Computed values

At the r2SCAN meta-GGA level, the point defect Rh_{V}^0 in V2RhC [P63/mmc, hexagonal] (32-atom supercell, referenced to the pure elements) shows an E_form of 1.69 eV.
According to GGA-PBEsol, the point defect Nb_{Bi} in La2BiO2 [I4/mmm, tetragonal] (1-in-5 replacement) has a substitution energy of 5.07 eV.
At the r2SCAN meta-GGA level, Zr3Ir2RhAl3 [P-62m, hexagonal] shows a DOS within ~0.2 eV of EF of 0.534 states/eV per atom.
According to GGA-PBEsol, MgHg2Zn2Se5 [I-4m2, tetragonal] has a Debye temperature ΘD from the average sound velocity of 195.8 K.
According to PBEsol+DMFT, NbVAl2 [P4/mmm, tetragonal] has a maximum long-time d-shell magnetic moment in the paramagnetic phase of 0.380 μ_B and a largest instantaneous d-electron local moment of 1.907 μ_B.
At the r2SCAN-L level, Pt3NiAl4 [P4/mmm] shows a DOS within ~0.4 eV of EF of 0.384 states/eV per atom.
At the vdW-DF-cx level, the point defect P_{S} in CsLaS2 [R-3m, rhombohedral] (1-in-14 replacement) shows a net μ_spin per cell of 0.999 μ_B and a highest spin moment of any atom of 0.290 μ_B.
At the OFR2 level, CsH2I [Pmmn, orthorhombic] shows a median optical transition energy E_med of 7.470 eV.
At the DFT-LDA level, the point defect Se_{Te} (4-fold site) in Zr4BTe4 [C2/m, monoclinic] (1-in-12 replacement) (remark: doubtful: it includes the strain energy of another functional's geometry) shows a substitution energy of -0.80 eV.
At the MACE-MPA-0 (machine-learned potential) level, the (100) surface of ScZr2Co [Pnma] (9.2 Å film) shows a surface formation energy of 1.68 J m⁻².
According to r2SCAN meta-GGA, TiPdZn2 [F-43m, cubic] has a lattice parameter a of 6.143 angstrom, a density of 8.169 g/cm³, a mean distance to the closest neighbouring atom of 2.660 angstrom and a minimum atomic pair distance r_min of 2.660 angstrom.
At the GGA-PBEsol level, the (010) surface of Ba3In2Ge2 [Immm] (10.1 Å film) shows a DOS within ~0.2 eV of EF of 0.660 states/eV per atom.